First-principles data

With DFT (r2SCAN), we obtain for LaSc2Ni9 (P63/mmc) a La 5d partial density of states at the Fermi level per eV per La atom of 0.47, a La 4f partial density of states at the Fermi level per eV per La atom of 0.062, a Sc 3d partial density of states at the Fermi level per eV per Sc atom of 0.46 and a Ni 3d partial density of states at the Fermi level per eV per Ni atom of 0.83.